Computed values

monoclinic C11H10AgN3O3 in P2/c by r2SCAN+rVV10 → VB1–VB2 splitting 0.00 eV